Calculated properties

otherwise hydrogen-terminated Si(110) surface, reaction SiHCl3(g) → SiCl3* + H* (dissociative adsorption) at two bonded surface atoms (bare Si and bare Si), 1.25 nm² surface cell
functional: transition-state theory on r2SCAN+rVV10
remark: this method missed its lab check on barriers
log10 of the reaction rate per free site in s⁻¹ from the gas at 1 Torr and 400 °C: -0.8
log10 of the reaction rate per free site in s⁻¹ from the gas at 1 Torr and 600 °C: -0.3
log10 of the reaction rate per free site in s⁻¹ from the gas at 1 Torr and 800 °C: 0.0
log10 of the reaction rate per free site in s⁻¹ from the gas at 1 Torr and 1000 °C: 0.3
log10 of the rate constant in s⁻¹ from the adsorbed state at 400 °C: 7.7
log10 of the rate constant in s⁻¹ from the adsorbed state at 600 °C: 8.6

α-cristobalite SiO2(101) with 4.9 single silanols per nm², reaction O-H* + Si2Cl6 → O-Si(SiCl3)Cl2* + HCl (first ligand exchange; SiCl3 = trichlorosilyl), 1.63 nm² cell
functional: transition-state theory on HSE06-D3(BJ)//r2SCAN+rVV10
remark: r2SCAN+rVV10 missed its lab check on barriers
log10 of the reaction rate per free site in s⁻¹ from the gas at 1 Torr and 100 °C: -1.3
log10 of the reaction rate per free site in s⁻¹ from the gas at 1 Torr and 200 °C: -1.2
log10 of the reaction rate per free site in s⁻¹ from the gas at 1 Torr and 300 °C: -1.1
log10 of the reaction rate per free site in s⁻¹ from the gas at 1 Torr and 400 °C: -1.0
log10 of the rate constant in s⁻¹ from the adsorbed state at 100 °C: 2.9
log10 of the rate constant in s⁻¹ from the adsorbed state at 200 °C: 4.8

clean Si(001) (2×1) with two atomic layers of Ge on top, reaction Si2H6(g) → Si2H5* + H* (dissociative adsorption) at the two atoms of one dimer (bare Ge and bare Ge), 2.36 nm² surface cell
functional: transition-state theory on RPBE//r2SCAN+rVV10
remark: r2SCAN+rVV10 missed its lab check on barriers
log10 of the reaction rate per free site in s⁻¹ from the gas at 1 Torr and 400 °C: -5.0
log10 of the reaction rate per free site in s⁻¹ from the gas at 1 Torr and 600 °C: -3.4
log10 of the reaction rate per free site in s⁻¹ from the gas at 1 Torr and 800 °C: -2.4
log10 of the reaction rate per free site in s⁻¹ from the gas at 1 Torr and 1000 °C: -1.7